Simulation summary

We ran HISS on a regular O atom (as a self-trapping site) near the interface of amorphous Al2O3 on amorphous InGaZn4O7 (1.8 Å deep in the a-Al2O3 layer measured from interface 1, bonded to 2 Al) (remark: one site in one model; shallow levels aren't counted) and found that its stable charge across the gap of amorphous InGaZn4O7 is 0.00 e.